PBEsol gives SrZrN2 [I-42d] (at 1.5 GPa) a V/N of 17 Å³ per atom.
PET-OMat-S (machine-learned potential) gives CoMnS3 [P21/m] (remark: without LO-TO splitting) a maximum zone-center phonon frequency (no LO-TO splitting) of 366 cm^-1.
LDA predicts that SnGaFe4Os2 [Amm2] (under biaxial strain of -1.2% in the (010) plane) has a DOS near EF (about ±0.2 eV) of 1.163 states/eV per atom, a spin polarization P close to the Fermi level of -27.11 % and a maximum spin magnetic moment on a single atom of 1.967 Bohr magnetons.
HSE06 gives Pd4Ca2As3Sb [P-4m2] a calculated band gap of 0.0 eV.